Calculated properties

compound & space group & case & method & result \\
\hline
SnSSe & - & sheet & DFT (PBE) & calculated bandgap 0.98 eV \\
CoAg$_{2}$Cu & #187 & - & DFT (PBE) & net magnetic moment μ 0.44 μB per atom \\